We ran r2SCAN+rVV10 on cubic BiCdIr (F-43m) and found that its bulk modulus is 114 GPa.
When orthorhombic Be3SeS2 (Imm2) is calculated with HSE06, the theoretical band gap is 3.64 eV.
We ran r2SCAN on orthorhombic Ni2LiH4 (Cmcm) and found that its density is 4.75 g/cm³, its cohesive energy is 3.07 eV/atom and its states at Fermi level is 0.154 per eV per atom.
We ran PBE0 on cubic Ti8Ga8Ac8Sr7BaO48 (F-43m) and found that its electronic permittivity is 4.49, its lowest optical vibration at Γ is -68 cm⁻¹ and its highest vibration at Γ, with the longitudinal shift is 809 cm⁻¹.
When CsLiWO4 (I-4) is calculated with HSE06, the formation energy is -2.28 eV per atom.
When a (0001)-oriented hexagonal IrBO3 surface (P6322) is calculated with r2SCAN (remark: may be polar), the surface energy is 3.02 J/m².
We ran r2SCAN on Ag4CdP12 (P21/c) and found that its shear modulus is 29 GPa and its Young's modulus is 76 GPa.
We ran r2SCAN on monoclinic Ru2ZrY4N (C2/c) and found that its shear modulus is 38 GPa and its Young's modulus is 102 GPa.
When a (01-12)-oriented trigonal Sn2Mg6Sb surface (P-3m1) is calculated with r2SCAN, the work function is 3.47 eV.
When the (100) surface plane of cubic Co4N (tetracobalt nitride) (Pm-3m) is calculated with r2SCAN, the surface energy is 1.82 J/m².
We ran PBEsol+U on orthorhombic MnYCsSe3 (Cmcm) (remark: with a line 99% as strong at 142 cm⁻¹) and found that its frequency of the strongest infrared line is 160 cm⁻¹.
We ran r2SCAN on cubic Al3Be17Co4 (P-43m) and found that its formation energy is -0.28 eV per atom.